Computed values

Q: What does r2SCAN+SOC give for silver molybdenum oxide (Ag$_2$Mo$_2$O$_7$) (space group P$\bar{1}$)?
A: The thermoelectric power of the undoped crystal at 900 K is -342 μV/K.

Q: What does HSE06+SOC give for barium yttrium indium telluride (Ba$_2$YInTe$_5$) (space group Cmc2$_1$)?
A: The thermoelectric power of the undoped crystal parallel to the a axis at 600 K is -750 μV/K, the thermoelectric power of the undoped crystal parallel to the a axis at 900 K is -528 μV/K, the S$_b$ (undoped, 600 K) is 736 μV/K, the S$_b$ (undoped, 900 K) is 629 μV/K, the thermoelectric power of the undoped crystal parallel to the c axis at 600 K is -554 μV/K and the thermoelectric power of the undoped crystal parallel to the c axis at 900 K is -395 μV/K.